Simulation summary

- decomposition of surface-bound NH3 to surface-bound NH2 and H on Mo(110) with 1.7 coadsorbed (CH3)3CN per nm², 1.75 nm² of surface per periodic cell: optB88-vdW//rev-vdW-DF2 (remark: not checked against measurements) ΔE_rxn (species adsorbed separately) -0.98 eV
- amorphous SiO2 with 4.1 OH per nm², reaction [C6H4N3]* + MoCl5 → Cl* + [C6H4N3]MoCl4 at a full inhibitor layer of benzotriazole (bound by benzotriazole + OH* → C6H4N3* + H2O; 2.1 per nm²), 1.45 nm² cell: rev-vdW-DF2//r2SCAN+rVV10 (remark: not checked against measurements; one patch of a glass that a learned potential made; the slab has a lower form) overall reaction energy, separated reactants to separated products 0.59 eV
- reaction Ru(CH2CHCHCH2)(PhEt)* + O* → Ru(cyclo[C(CHCH3)CHCHCHCHCH])(CH2CHCHCH2)* + OH* on Ru(10-11), PhEt: ethylbenzene: r2SCAN+rVV10//rev-vdW-DF2 (remark: this method puts whole depositions too far uphill; a bond is so stretched that an adsorbate may be little more than its pieces) ΔE_rxn (species adsorbed separately) -0.11 eV
- hydrogenation of the surface acac ligand to Hacac* by N2H4*, leaving NH2NH*, on Rh(211), Hacac: acetylacetone (enol), acac: acetylacetonate: rev-vdW-DF2 (remark: not checked against measurements) ΔE_rxn (species adsorbed separately) -0.12 eV
- the reaction AlCl3* → AlCl2* + Cl* on Ir(111): r2SCAN+rVV10//rev-vdW-DF2 (remark: this method puts whole depositions too far uphill) ΔE_rxn (species adsorbed separately) -0.09 eV
- Si(100)-(2×1), with one H on each dimer atom, etch step F2(g) → F (on a further Si) + F (on its neighbour Si), with the surface's Si-Si parted (the first reaction of F2 near the Si-Si dimer bond of (*Si)2(*SiH)SiH; doped with P; P in place of a subsurface Si, two bonds from the site), 1.18 nm² cell: RPBE//r2SCAN+rVV10 (remark: not checked against measurements; the path was followed in a higher electronic state) ΔE_rxn (separated reactants → product) -5.35 eV
- the reaction Ta(CH3O)3(NH)* → Ta(CH3O)3N* + H* on N-terminated ε-TaN(10-11): r2SCAN+rVV10//rev-vdW-DF2 (remark: this method puts whole depositions too far uphill) ΔE_rxn (species adsorbed separately) -0.90 eV